DFT results

| Compound | Space group | System | Functional | Remark | Result |
|---|---|---|---|---|---|
| gas-phase dissociative electron attachment e⁻ + Ta(NtBu)(NH2)2 → Ta(NtBu)(NH2)⁻ + NH2 | - | - | PBE0-D3(BJ)//ωB97X-D3(BJ) | not checked against measurements | thermochemical threshold energy at 0 K 3.81 eV |
| dissociation step *CH2C(C)O → *CH2 + *CCO on the (10-11) facet of Ru | - | - | optB88-vdW//rev-vdW-DF2 | the same calculation in rev-vdW-DF2 missed its lab check | activation barrier from the adsorbed reactant 0.69 eV |
| indium gallium zinc oxide | R3m | Co dopant on a Zn site (CoZn) | r2SCAN with HSE06 band edges | less sure for a partly filled d or f shell; the host's gap may be too narrow; this method missed its lab check | transition level above valence band (+2/+1) 0.83 eV; transition level below conduction band (+2/+1) 2.20 eV; transition level above valence band (+1/0) 1.97 eV; transition level below conduction band (+1/0) 1.05 eV |
| Si(001) 2x1 (rest of the surface covered with Cl) | - | reaction C2H4(g) → C2H4* (addition to dangling bonds; one C atom bonds to each site) at the two atoms of one dimer (bare Si and bare Si), 2.36 nm² surface cell | r2SCAN+rVV10 | - | length of the new C-Si bond in the product (shorter of two) 1.93 Å; length of the new C-Si bond in the product (longer of two) 1.93 Å |
| C | Fd-3m | Cl on C's site, charge +1, no free-carrier scattering, 1e20 defects/cm³ | r2SCAN + T-matrix and Boltzmann transport | this method missed its lab check on dopants that give free carriers | mean phonon-defect scattering rate from the force-constant change alone (4 THz) 1.5 ns⁻¹; mean phonon-defect scattering rate from the force-constant change alone (6 THz) 9.8 ns⁻¹; mean phonon-defect scattering rate from the force-constant change alone (8 THz) 47 ns⁻¹; mean phonon-defect scattering rate from the force-constant change alone (12 THz) 280 ns⁻¹; mean phonon-defect scattering rate from the force-constant change alone (16 THz) 170 ns⁻¹; mean phonon-defect scattering rate from the force-constant change alone (24 THz) 110 ns⁻¹ |
| aqueous speciation reaction [WO2(OH)2(H2O)2] + C6H6O = [WO2(C6H5O)(OH)(H2O)2] + H2O | - | ligand, in any protonation state: phenolate | r2SCAN-D4/SMD//B3LYP-D4 with 12 explicit outer waters | not checked against measurements, and ωB97M-V/SMD's mean absolute error on binding constants is 1.8 log units | log10 of the equilibrium constant at 25 °C 0.6 |
| gas-phase reaction CH3NC(CH3)NCH2 → CH3C(N)NCH2 + CH3 | - | - | CCSD(T)//PBE0-D3(BJ) | not checked against measurements | reaction enthalpy at 298 K 312.6 kJ/mol |
| Σ7 (321)[-111] symmetric tilt grain boundary in rock-salt TiC | - | - | r2SCAN | - | radius of the largest interstitial hole, to the nearest nucleus 2.09 Å |
| nitrogen at the coincidence-lattice interface of copper (111) with the tantalum-terminated (0001) face of WC-type TaN | - | one solute per 0.66 nm² of interface, lattice-matched at 4:3 surface cells with a 30° twist, mismatch strain of -0.6% and -0.6% taken up by TaN | r2SCAN | this method missed its lab check; an idealized interface, with no sites tried inside the TaN; the host has moments that may be an artifact; the conductor would break within itself first | Rice-Wang change in the work of separation per solute atom (negative if embrittling) (solute on the TaN fracture surface) -2.02 eV; change in the work of separation per area (solute on the TaN fracture surface) -0.49 J/m² |
| a-HfO2 with a surface OH coverage of 6.7 per nm² | - | reaction [C4H9S]* + Hf(NEtMe)4 → NEtMe* + [C4H9S]Hf(NEtMe)3 (Hf(NEtMe)4 = tetrakis(ethylmethylamido)hafnium) at a full inhibitor layer of butanethiol (bound by BuSH + OH* → C4H9S* + H2O; 3.3 per nm²), lateral cell area 1.19 nm², under 10 Pa of gas | transition-state theory on HSE06-D3(BJ)//r2SCAN+rVV10 | not checked against measurements; from a constrained structure, not a true saddle; one patch of a glass that a learned potential made; with estimated vibrations | log10 of the net rate per site in s⁻¹, ignoring competing reactions (150 °C) -11.2; log10 of the net rate per site in s⁻¹, ignoring competing reactions (250 °C) -10.4; log10 of the net rate per site in s⁻¹, ignoring competing reactions (350 °C) -9.9 |
| zinc-blende ZnS(110), with one H2S for each top Zn, a third of them split into SH and H | - | reaction S-H* + MoO2Cl2 → S-MoO2Cl* + HCl (first ligand exchange), 1.22 nm² cell | transition-state theory on rev-vdW-DF2//r2SCAN+rVV10 | r2SCAN+rVV10 missed its lab check on barriers; the reference surface relaxed to a lower form | log10 of the rate of crossing the barrier in s⁻¹ (from the gas at 1 Torr, per free site, 100 °C) 0.1; log10 of the rate of crossing the barrier in s⁻¹ (from the gas at 1 Torr, per free site, 200 °C) 0.2; log10 of the rate of crossing the barrier in s⁻¹ (from the gas at 1 Torr, per free site, 300 °C) 0.3; log10 of the rate of crossing the barrier in s⁻¹ (from the gas at 1 Torr, per free site, 400 °C) 0.4; log10 of the rate constant of crossing the barrier in s⁻¹ (from the adsorbed state, 100 °C) 3.8; log10 of the rate constant of crossing the barrier in s⁻¹ (from the adsorbed state, 200 °C) 5.7 |
| β-Si3N4(0001) surface with OH and NH densities of 6.0 and 6.0 nm⁻², respectively | - | reaction O-H* + Ru(cymene)(chd) → O-Ru(cymene)(chd·H)* (Ru(cymene)(chd) = (1,3-cyclohexadiene)(p-cymene)ruthenium), lateral cell area 1.50 nm², under 10 Pa of gas | transition-state theory on rev-vdW-DF2//r2SCAN+rVV10 | this method missed its lab check on sticking probabilities; a lower path may exist; the slab has a lower form | Arrhenius activation energy of the reaction from the adsorbed state (250 °C) 1.38 eV; log10 of the rate constant of the reaction from the adsorbed state in s⁻¹ (250 °C) -0.2; log10 of the reverse rate constant in s⁻¹ (250 °C) 6.2; log10 of the forward rate per site in s⁻¹, ignoring the reverse reaction (250 °C) -9.1 |